First-principles data

* HiPr-amd adsorbed on Ni-terminated δ-Ni2Si(100) (axes b < a < c), HiPr-amd: N,N'-diisopropylacetamidine: rev-vdW-DF2 shortest N-Ni distance (adsorbate N, surface Ni) 2.00 Å, maximum C–C bond distance in the adsorbate 1.53 Å, longest carbon-nitrogen bond length in the adsorbate 1.52 Å
* N adatom on clean NiAl(110), surface coverage 1.08 /nm²: RPBE (remark: a bond of the surface opens) shortest adsorbate–surface N–Ni distance 1.90 Å
* NHNH/Ni(111): rev-vdW-DF2 shortest N-Ni distance (adsorbate N, surface Ni) 1.89 Å, d_N–H of the adsorbed species 1.03 Å, N–N bond distance in the adsorbate 1.38 Å
* Ti(NMe2)4 adsorbed on bare NiSi(010), in the setting Pnma, whose b is the shortest axis, associative (non-dissociative) adsorption at 0.44 nm⁻²: rev-vdW-DF2 (remark: the thin slab distorts; the surface is metastable, as it has a lower form) shortest adsorbate–surface N–Ni distance 2.04 Å